Calculated properties

FeTaO4 (space group C2/m) by r2SCAN+U+rVV10 => formation energy -2.6 eV per atom
Ti2HfN4 (space group P-1) by r²SCAN => cell volume per atom 11 Å3/atom
Nb2O3 (space group P4/m) by r2SCAN, harmonic => softest optical mode frequency at the Γ point (r2SCAN, negative for an unstable mode) -278 cm-1, r2SCAN maximum zone-center phonon frequency without the nonanalytic correction 564 cm-1, lowest cell-doubling phonon frequency (r2SCAN, negative if imaginary) -279 cm-1, largest imaginary phonon frequency (r2SCAN, given as negative, 0 if none) -279 cm-1, maximum phonon frequency (r2SCAN) 702 cm-1
SnSbTe (space group P-3m1) by r2SCAN+rVV10 => cell volume per atom 32 Å3/atom
GaCu5O3S (space group P21/c) by r2SCAN+rVV10 => magnetic moment per atom 0.0 μ_B/atom
MoCo3N4 (space group P-43m), double counting: fixed, bands: r2scan, kelvin: 600 by r2SCAN+DMFT at 600 K with a fixed double counting, paramagnetic => PM-state E_gap (DMFT) 0.0 eV, DMFT long-time local moment along one axis in the paramagnetic state, maximum over sites 0.41 μ_B, largest unscreened (instantaneous) local moment along one axis within DMFT 1.70 μ_B
Ti3O5 (space group C2/c) by r2SCAN+U => ρ 3.57 g cm⁻³, energy above the convex hull of competing phases 102 meV/atom; vs experiment: Ti3O5 (monoclinic, C2/m): density 4.24 g/cm³ (X-ray density)
WTiAg2O6 (space group Imma), NSP calculation by r²SCAN => calculated minimum direct band gap 1.68 eV
RuNaSiO5 (space group C2/c) by r²SCAN => current spin polarization P (maximized over direction) 0.00 %, maximum altermagnetic spin splitting 0.00 eV, mean altermagnetic spin-splitting energy ⟨ΔE⟩ 0.000 eV, altermagnetic (AM) stabilisation energy ΔE = min(E_non-AM) − min(EAM) -21.8 meV per magnetic atom
UNb3 (space group P4/nmm) by r²SCAN => largest site-resolved magnetic moment 0.44 μ_B, magnetization 0.00 T, spin polarization ratio at the Fermi energy (absolute value) 0.00 %, energy of the lowest non-ferromagnetic order relative to the ferromagnetic state -11 meV per magnetic atom
Sb2B9N9 (space group P321) by diffusion Monte Carlo on cohesion (with LDA's fixed nodes) => cohesive energy E_coh from diffusion quantum Monte Carlo 6.39 eV per atom
Al2SiTe (space group I-42d) by r2SCAN+rVV10 => bulk modulus K 60 GPa